Calculated properties

We ran hybrid DFT (HSE06) on a Nb substitutional on Mo in 2H-MoSe2 (remark: may be too deep; less sure for a partly filled d or f shell; this method missed its lab check) and found that its acceptor ionization energy (-1/0) is 0.17 eV and its transition level ε(-1/0) measured down from the CBM is 1.24 eV.
We ran DFT (r2SCAN) on interstitial Ag in α-quartz SiO2 (P3221) (net spin 1 μB at charge 0 and 0 μB at charge -1, in a metastable form at charge -1) (remark: one charge is never the lowest (negative U); this method missed its lab check) and found that its acceptor ionization energy (-1/0) is 5.01 eV and its transition level ε(-1/0) measured down from the CBM is 1.60 eV.
We ran r2SCAN+rVV10 + SOC on In adatom on a freestanding 2H-MoTe2 monolayer (remark: such values missed their lab check) and found that its transition level ε(0/+1) measured from the VBM is 0.69 eV, its donor ionization energy (0/+1) is 0.34 eV, its vacuum-referenced (+1/0) charge transition level is -4.25 eV, its acceptor ionization energy (-1/0) is 1.28 eV, its transition level ε(-1/0) measured down from the CBM is -0.24 eV and its vacuum-referenced (0/-1) charge transition level is -3.67 eV.
When a Ti substitutional in C (Fd-3m) is calculated with hybrid DFT (HSE06) (remark: less sure for a partly filled d or f shell; a charge may not be stable; the host's gap may be too narrow; this method missed its lab check), the transition level ε(0/+1) measured from the VBM is 0.01 eV and the donor ionization energy (0/+1) is 5.29 eV.
When amorphous Si3N4 with one added Ba atom (mean of per-cell minimum-energy sites) is calculated with HSE06 on r2SCAN geometries (remark: not checked against measurements; a learned potential made the glass; the guest binds to a flaw of the glass in some cells; a charge between them is left out, as it didn't stay on the guest), the transition level ε(0/+2) measured from the VBM is 1.73 eV.
When B at an interstitial site in α-Si3N4 is calculated with G0W0@r2SCAN + r2SCAN relaxation energies (remark: a lower state may be missing; an unsure finite-size correction; the host's gap may be too narrow; not converged with the cell's size; not checked against measurements), the transition level ε(+2/+3) measured from the VBM is 1.96 eV.
We ran hybrid DFT (HSE06) on W on Hf's site in HfZrO4 (P-1) (an ordered alloy) (remark: spin-orbit coupling matters here, and is left out; less sure for a partly filled d or f shell; a charge may not be stable; the carriers may be the host's own; the host's gap may be too narrow) and found that its transition level ε(-2/-1) measured from the VBM is 5.44 eV and its transition level ε(-2/-1) measured down from the CBM is 0.00 eV.
We ran hybrid DFT (HSE06) on N on O's site in amorphous In-Ga-Zn oxide (In:Ga:Zn = 2:1:3) (at an O site originally bonded to In at 2.05 Å, Zn at 2.16 Å, In at 2.28 Å, In at 2.29 Å) (remark: a learned potential made the glass; not checked against measurements, and a related check on crystals missed; one site in one model) and found that its transition level ε(-1/+1) measured from the VBM is 1.62 eV.
When a freestanding 2H-phase WSe2 monolayer with one W atom replaced by Se under 2% in-plane biaxial compression is calculated with r2SCAN+rVV10 (remark: an unsure charge correction; such values missed their lab check), the transition level ε(-2/-1) measured from the VBM is 2.17 eV, the transition level ε(-2/-1) measured down from the CBM is -0.40 eV and the vacuum-referenced (-1/-2) charge transition level is -3.10 eV.
We ran hybrid DFT (HSE06) on an O substitutional on N adjacent to a Ge substitutional on Ga in GaN (ground-state structure at each charge state q) (remark: the pair may not be bound; its two charges lie on unlike sites or axes; not checked against measurements) and found that its transition level ε(0/+2) measured from the VBM is 2.63 eV, its pressure coefficient of ε(+2/0) − EV is 10 meV/GPa and its pressure dependence of the (+2/0) level depth below EC, d(EC − ET)/dP is 28 meV/GPa.
We ran hybrid DFT (HSE06) on a Zr substitutional on In in InP (remark: less sure for a partly filled d or f shell; this method missed its lab check) and found that its transition level ε(0/+1) measured from the VBM is 1.37 eV and its donor ionization energy (0/+1) is 0.05 eV.
When interstitial As in 3C-SiC (F-43m) is calculated with hybrid DFT (HSE06) (remark: a lower state may be missing; an unsure finite-size correction; the guest may have taken a host atom's site; this method missed its lab check), the transition level ε(+2/+5) measured from the VBM is 0.77 eV and the transition level ε(+2/+5) measured down from the CBM is 1.46 eV.
When a S-vacancy complex in Si (net spin moment: 0 μB for charge 0, 1 μB for charge -1) is calculated with HISS (remark: the spin is unsure; this method missed its lab check), the acceptor ionization energy (-1/0) is 1.21 eV and the transition level ε(-1/0) measured down from the CBM is 0.20 eV.
When a C substitutional on Al in alpha-Al2O3 (ground-state structure at each charge state q) is calculated with DFT (r2SCAN) (remark: not checked against measurements), the acceptor ionization energy (-1/0) is 4.28 eV, the pressure coefficient of ε(0/-1) − EV is 12 meV/GPa and the pressure dependence of the (0/-1) level depth below EC, d(EC − ET)/dP is 38 meV/GPa.
When a missing In atom in bixbyite In2O3 (Ia-3) (6-coordinate In site, mean In–O bond length 2.19 Å, spin-only moments 0 μB (charge -1) and 1 μB (charge -2), charge -1 in a higher-lying local minimum) is calculated with DD-r2SCAN (remark: one charge is never the lowest (negative U); a lower electronic state was found; the host itself traps this carrier about as well), the transition level ε(-2/-1) measured from the VBM is 0.10 eV and the transition level ε(-2/-1) measured down from the CBM is 3.42 eV.
When Ta on Zr's site in ZrO2 (Pca21) is calculated with hybrid DFT (HSE06) (remark: spin-orbit coupling matters here, and is left out; less sure for a partly filled d or f shell; the host's gap may be too narrow; this method missed its lab check), the transition level ε(0/+1) measured from the VBM is 4.70 eV, the donor ionization energy (0/+1) is 0.83 eV, the acceptor ionization energy (-1/0) is 5.01 eV and the transition level ε(-1/0) measured down from the CBM is 0.52 eV.